Simulation summary

* CeSrO3 (P3m1), biaxially strained by +2.4% in the (0001) plane, cell otherwise fixed: DFT-PBE (remark: without LO-TO splitting) top zone-centre optical mode 490 1/cm
* ordered Sn0.2Si0.8C (P3m1), biaxial ε∥ = -3.6%, (0001) plane: DFT-PBE (remark: without LO-TO splitting) top zone-centre optical mode 943 1/cm
* AlBCO, 2D sheet: PW91 (remark: without LO-TO splitting) top zone-centre optical mode 995 1/cm
* SiSSe, 2D sheet, fixed GeSSe cell: DFT-PBE (remark: without LO-TO splitting) top zone-centre optical mode 481 1/cm